LDA gives a neutral Mo-on-P antisite (site 4 of 5) in Mo₃WTaP₅ (P3m1) (calculated in a cell of 30 atoms) a density of states within about 0.4 eV of the Fermi energy of 0.412 states/eV per atom.